Computed values

## cubic TiZrSrBaO₆ (F-43m)
MACE-MPA-0 (machine-learned potential) results
volume: 13.8 Å³ per atom